DFT results

formula, symmetry, theory, magnetic moment [μB/atom]
rhombohedral Ni3Co3Ru, "R3m, No. 160", PBEsol, 0.9